DFT results

The reaction SiH2Cl2(g) → SiHCl2* + H* (dissociative adsorption) at the two atoms of one dimer (bare Ge and bare Ge) on bare Si(001)-2×1 capped with three atomic layers of Ge (2.36 nm² cell) was studied in rev-vdW-DF2//r2SCAN+rVV10 (remark: not checked against measurements), where its adsorption energy before reaction (negative if bound) equals -0.37 eV and its reaction energy (from the separated reactants to the product) equals -1.31 eV.

The reaction O-Zr(C5H5)(NMe2)2* + NH3 → O-Zr(C5H5)(NH2)(NMe2)* + HNMe2 (co-reactant's ligand exchange; following O-H* + ZrCp(NMe2)3 → O-Zr(C5H5)(NMe2)2* + HNMe2; the grafted Zr is bonded to one O of the surface) on alpha-cristobalite SiO<sub>2</sub> (101) surface, single silanol coverage 4.9 /nm² (1.63 nm² cell) was studied in r2SCAN+rVV10 (remark: not checked against measurements), where its adsorption energy before reaction (negative if bound) equals -0.70 eV and its reaction energy (from the separated reactants to the separated products, at the best site found) equals 0.12 eV.

Within r2SCAN+rVV10, the etch step H2O2(g) → H2O (near the surface, with no covalent bond to it) + O (on a further Si and a further H), with the surface's Si-H parted (the first reaction of H2O2 near the Si-H end group's bond of (*Si)3SiH) on Si(111) with one H bonded to every outermost Si atom (1.15 nm² cell) (remark: not checked against measurements) is found to have an adsorption energy before reaction (negative if bound) of -0.18 eV and a reaction energy (from the separated reactants to the product) of -4.50 eV.

Within ωB97M-V//r2SCAN+rVV10, the reaction O-H* + Hf(NMe2)4 → O-Hf(NMe2)3* + HNMe2 (first ligand exchange) on hydroxylated monoclinic HfO2(001), with 7.6 bridging OH per nm² (1.06 nm² cell) (remark: not checked against measurements) is found to have an adsorption energy before reaction (negative if bound) of -2.74 eV, a reaction energy (from the separated reactants to the separated products) of -2.60 eV, a reaction energy (from the separated reactants to the separated products, at the best site found) of -3.16 eV, a reaction energy (from the separated reactants to the adsorbed products, before desorption) of -2.90 eV and a desorption energy of the gaseous product of 0.31 eV.

The ligand transfer F* + BCl3 → Cl* + BFCl2, which hands Cl to a top Al atom (originally bonded to 6 F; already with 1 Cl in place of as many F) on six-coordinate site of α-AlF<sub>3</sub>(01-12) (1.92 nm² cell) was studied in RPBE//r2SCAN+rVV10 (remark: not checked against measurements), where its adsorption energy before reaction (negative if bound) equals 0.23 eV.

The ligand transfer F* + Hhfac → hfac* + HF, which hands hfac to a top Hf atom (originally bonded to 6 F) on glassy HfF<sub>4</sub> (1.39 nm² cell) was studied in rev-vdW-DF2//r2SCAN+rVV10 (remark: not checked against measurements; one site of one small amorphous model), where its adsorption energy before reaction (negative if bound) equals -1.12 eV, its reaction energy (from the separated reactants to the adsorbed products, before desorption) equals 0.33 eV and its reaction energy (from the separated reactants to the separated products, in the surface's lowest form found) equals -0.46 eV.

The reaction TiCl4 → TiCl3* + Cl* (dissociative adsorption) on clean Ru(0001) (1.01 nm² cell) was studied in RPBE//r2SCAN+rVV10 (remark: not checked against measurements), where its adsorption energy before reaction (negative if bound) equals -0.90 eV.

The reaction SiH2Cl2(g) + H* → SiHCl2* + H2(g) (exchange with a surface group; the two bonds swap partners) at a surface Ge atom on H-terminated Ge(001)-(2×1) (2.56 nm² cell) was studied in ωB97M-V//r2SCAN+rVV10 with a CCSD(T) cluster correction (remark: not checked against measurements), where its adsorption energy before reaction (negative if bound) equals -0.33 eV, its reaction energy (from the separated reactants to the separated products) equals -0.45 eV, its reaction energy (from the separated reactants to the adsorbed products, before desorption) equals -0.55 eV and its desorption energy of the gaseous product equals 0.10 eV.

Within RPBE//r2SCAN+rVV10, the ligand transfer F* + SiHCl(CH3)2 → Cl* + SiHF(CH3)2, which hands Cl to a top Ga atom (originally bonded to 3 F and 2 O) on fluorinated beta-Ga<sub>2</sub>O<sub>3</sub>(010), 11.6 F/nm² (1.37 nm² cell) (remark: not checked against measurements; the surface is metastable, as it has a lower form) is found to have an adsorption energy before reaction (negative if bound) of 0.10 eV and a reaction energy (from the separated reactants to the adsorbed products, before desorption) of 1.01 eV.

Within r2SCAN+rVV10, the reaction aniline → NHPh* + H* (dissociative adsorption) on clean Cu(111) (0.88 nm² cell) (remark: not checked against measurements) is found to have an adsorption energy before reaction (negative if bound) of -1.18 eV, a reaction energy (from the separated reactants to the product) of -0.62 eV and a reaction energy (from the separated reactants to the product, at the best site found) of -0.79 eV.

Within r2SCAN+rVV10, the reaction SiH4(g) → SiH3* + H* (dissociative adsorption) at the two atoms of one dimer (bare Ge and bare Ge) on clean Si<sub>0.75</sub>Ge<sub>0.25</sub>(001)-(2×1) with a<sub>in</sub>-plane = a_Si (ε = −1.0%) (2.36 nm² cell) (remark: not checked against measurements; one random arrangement of the alloy) is found to have an adsorption energy before reaction (negative if bound) of -0.39 eV and a reaction energy (from the separated reactants to the product) of -1.59 eV.

Within HSE06-D3(BJ)//r2SCAN+rVV10, the ligand transfer O* + BF3 → O-BF2* + F*, which hands F to a top Mo atom (originally bonded to 6 O) on clean α-MoO<sub>3</sub>(010) surface (1.29 nm² cell) (remark: not checked against measurements; the slab may be too thin) is found to have an adsorption energy before reaction (negative if bound) of -0.18 eV.

The etch step (*N)2SnF2 + H2O(g) → (*N)SnF2(OH) + *NH (H2O breaking the Sn-N back bond; once the site has reacted with 1 HF; Sn in place of the reacting Si atom; the site also has a dative bond to *NH2) on β-Si<sub>3</sub>N<sub>4</sub>(0001) with surface group densities of 6.0 nm⁻² for NH<sub>2</sub> and 6.0 nm⁻² for NH (1.50 nm² cell) was studied in HSE06-D3(BJ)//r2SCAN+rVV10 (remark: not checked against measurements), where its adsorption energy before reaction (negative if bound) equals -0.60 eV and its reaction energy (from the separated reactants to the product) equals -0.28 eV.

The reaction O-Si(SiCl3)Cl2* + H2O → O-Si(SiCl3)Cl(OH)* + HCl (co-reactant's ligand exchange; following O-H* + Si2Cl6 → O-Si(SiCl3)Cl2* + HCl; the grafted Si is bonded to one O of the surface; SiCl3 = trichlorosilyl) on amorphous InGaZnO<sub>4</sub> with 6.9 OH/nm² (1.16 nm² cell) was studied in HSE06-D3(BJ)//r2SCAN+rVV10 (remark: not checked against measurements; one patch of a glass that a learned potential made), where its adsorption energy before reaction (negative if bound) equals -0.64 eV, its reaction energy (from the separated reactants to the separated products) equals -0.04 eV, its reaction energy (from the separated reactants to the separated products, at the best site found) equals -0.30 eV, its reaction energy (from the separated reactants to the adsorbed products, before desorption) equals -0.44 eV and its desorption energy of the gaseous product equals 0.40 eV.

Within HSE06-D3(BJ)//r2SCAN+rVV10, the reaction SiH2(g) + CH3* → CH2(SiH3)* (insertion in a surface bond) at a surface Si atom on otherwise H-covered 4H-SiC(0001) (a neighbouring Si bears H, 0.98 nm² cell) (remark: not checked against measurements; a structure isn't fully relaxed) is found to have an adsorption energy before reaction (negative if bound) of -0.43 eV and a reaction energy (from the separated reactants to the product) of -2.56 eV.

The reaction N-H* + Hf(NMe2)4 → N-Hf(NMe2)3* + HNMe2 (first ligand exchange) on AlN(10-10) with Al-NH<sub>2</sub> and N-H surface groups, one on each top Al and N atom (0.93 nm² cell) was studied in RPBE//r2SCAN+rVV10 (remark: not checked against measurements), where its adsorption energy before reaction (negative if bound) equals 1.23 eV, its reaction energy (from the separated reactants to the separated products) equals 0.73 eV, its reaction energy (from the separated reactants to the separated products, at the best site found) equals 0.56 eV, its reaction energy (from the separated reactants to the adsorbed products, before desorption) equals 1.49 eV and its desorption energy of the gaseous product equals -0.76 eV.

Within rev-vdW-DF2//r2SCAN+rVV10, the reaction Al(CH3)3(g) → Al(CH3)2* + CH3* (dissociative adsorption; Al(CH3)2 goes to the Ga atom and CH3 to the As atom) at two top atoms that surface each other across a trough (bare Ga and bare As) on clean GaAs(110) surface (1.35 nm² cell) (remark: not checked against measurements) is found to have an adsorption energy before reaction (negative if bound) of -0.94 eV and a reaction energy (from the separated reactants to the product) of 0.09 eV.

Within HSE06-D3(BJ)//r2SCAN+rVV10, the reaction O-H* + Ru(EtCp)2 → O-Ru(EtCp)* + EtCpH (first ligand exchange) on hydroxyl-covered α-Al<sub>2</sub>O<sub>3</sub>(0001) surface bearing 15.3 bridging OH groups nm⁻² (1.37 nm² cell) (remark: not checked against measurements) is found to have an adsorption energy before reaction (negative if bound) of -1.17 eV, a reaction energy (from the separated reactants to the separated products) of 1.34 eV, a reaction energy (from the separated reactants to the separated products, at the best site found) of 1.27 eV and a reaction energy (from the separated reactants to the adsorbed products, before desorption) of 2.16 eV.

Within r2SCAN+rVV10, the etch step CHF3(g) → CF2 (near the surface, with no covalent bond to it) + F (on 1 Ti) + H (on 1 O) (CHF3 breaking its C-F bond) on clean anatase TiO<sub>2</sub> (001) slab (1.28 nm² cell) (remark: not checked against measurements) is found to have an adsorption energy before reaction (negative if bound) of -0.59 eV and a reaction energy (from the separated reactants to the product) of -0.10 eV.